Computed values

YZn2Ge2 in Cmcm was studied in PBEsol, where its a equals 3.983 Å, its lattice constant b equals 22.38 Å, its c equals 3.973 Å, its ρ_calc equals 6.845 g/cm³, its average nearest-neighbor distance equals 2.715 Å and its shortest interatomic distance equals 2.617 Å. Within r²SCAN, trigonal LaPt₄Ni in P3̄1m, No. 162 is found to have an a of 5.390 Å and a c of 8.455 Å. I substituting for Se (I_Se) (site 3 of 4) in monoclinic PtSSe in Cm, No. 8 (doped with 25% iodine) was studied in r²SCAN+D3(BJ), where its a equals 22.70 Å, its lattice constant b equals 3.680 Å, its c equals 6.302 Å, its avg. dopant–NN distance (3 neighbors) equals 2.794 Å and its relative variation of the volume per atom equals 5.426 %. Cu substituting for Pt in A15 Nb3Pt in Pm-3n (1 in 8) was studied in r²SCAN, where its a equals 5.164 Å, its avg. dopant–NN distance (12 neighbors) equals 2.850 Å and its relative variation of the volume per atom equals -0.440 %. Within r²SCAN+rVV10, Au substituting for As (Au_As) (6-fold site) in α-As₂Te₃ (1 out of 12) is found to have an a of 14.39 Å, a lattice constant b of 4.038 Å, a c of 9.998 Å, an avg. dopant–NN distance (6 neighbors) of 2.875 Å and a relative variation of the volume per atom of -1.789 %. As substituting for N (site 2 of 2) in CaSiN2 in Pna21 (1 in 16) was studied in r²SCAN, where its a equals 5.546 Å, its lattice constant b equals 7.188 Å, its c equals 5.287 Å, its avg. dopant–NN distance (2 neighbors) equals 2.280 Å and its relative variation of the volume per atom equals 6.291 %. Hg substituting for Cu (site 2 of 3) in Ag3Cu3P2S8 in P1 (1 in 6) was studied in r²SCAN, where its a equals 6.363 Å, its lattice constant b equals 6.406 Å, its c equals 7.776 Å and its relative variation of the volume per atom equals 3.147 %. trigonal La₂Ir in P3̄m1, No. 164 was studied in r²SCAN, where its a equals 4.250 Å, its c equals 6.831 Å, its ρ_calc equals 7.305 g/cm³, its average nearest-neighbor distance equals 2.869 Å and its shortest interatomic distance equals 2.869 Å. tetragonal NbFePd₁₄ in P4/mmm, No. 123 was studied in PBEsol, where its a equals 5.501 Å and its c equals 7.687 Å. tetragonal Ta₅Mo₃ in I4mm, No. 107 was studied in r²SCAN, where its a equals 6.441 Å and its c equals 26.24 Å. Within r²SCAN, RuPtNi2 in P4/mmm is found to have an a of 2.644 Å and a c of 7.142 Å. Within r²SCAN, tetragonal Hf₂ZrNbN₄ in I4̄m2, No. 119 is found to have an a of 4.515 Å and a c of 9.030 Å.